DFT results

Compound & Symmetry & System & Method & Remark & Surface energy [J/m²] \\
\hline
(11$\bar{2}$0) Ga$_3$P$_2$As surface & P3m1, trigonal & 5.8 Å thin film & PBEsol & - & 0.8 \\
(010) TaNbGa$_6$ surface & C2/m, monoclinic & 3.8 Å thin film & PET-MAD-S 1.6 (machine-learned potential) & - & 1.6 \\
(11$\bar{2}$0) GaAlAs$_2$ surface & P3m1, trigonal & 6.0 Å thin film & PBE+D3 & doubtful: it includes the strain energy of another functional's geometry & 0.8 \\
TaTiC2 & P4/mmm & (110) surface, 6.6 Å film & PET-OMAD-S (machine-learned potential) & - & 1.9 \\